AgAuGaAlTe4 [I-4] by HSE06 → ΔHf -0.41 eV/atom
ordered Cd0.5Zn0.5Sb [Pca2_1] by r2SCAN → ΔHf -0.07 eV/atom
CaV4O11 [C2/m] by r2SCAN → ΔHf -2.64 eV/atom
Li4Bi2O [I4/mmm] by vdW-DF3-opt2 → ΔHf -0.89 eV/atom
Au4Be3 [Im-3m] by r2SCAN → ΔHf -0.10 eV/atom
NiMn5N5 [P4/nmm] by r2SCAN → ΔHf -0.53 eV/atom
Li3Ag2F4 [R-3m] by r2SCAN → ΔHf -2.39 eV/atom
BaCu2GeTe4 [Cc], no spin by r2SCAN+rVV10 → ΔHf -0.57 eV/atom